First-principles data

Calculations on gallium chromium oxide (GaCrO3) (R-3) with r2SCAN+U (remark: the crystal is unstable) yield an energy liberated by reaction with solid H2O of 0.28 eV per molecule. With r2SCAN+U, we obtain for SrV4O9 (P4/n) (remark: the crystal is unstable) an energy liberated by reaction with solid H2O of 1.32 eV per molecule. Calculations on Ba2CrO4 (P21/c) with r2SCAN+U yield an energy liberated by reaction with solid H2O of 0.59 eV per molecule. Calculations on CaLaCrTiO6 (Pc) with r2SCAN+U yield an energy liberated by reaction with solid H2O of 0.09 eV per molecule. Calculations on Zr3SiO8 (I-42m) with r2SCAN (remark: the crystal is unstable) yield an energy liberated by reaction with solid H2O of 0.41 eV per molecule. With r2SCAN, we obtain for Zr3NbO (Pm-3m) (remark: the crystal is unstable) an energy liberated by reaction with solid H2O of 6.25 eV per molecule. Calculations on Ba3Ga4O9 (P-1) with r2SCAN yield an energy liberated by reaction with solid H2O of 0.47 eV per molecule and a first-step gravimetric water uptake from ice, relative to the starting solid of 2.2 %. With HSE06, we obtain for La2SiP (Cmcm) (remark: the crystal is unstable) an energy liberated by reaction with solid H2O of 3.57 eV per molecule. With HSE06, we obtain for SrCa5O6 (C2/m) (remark: the crystal is unstable) an energy liberated by reaction with solid H2O of 0.92 eV per molecule.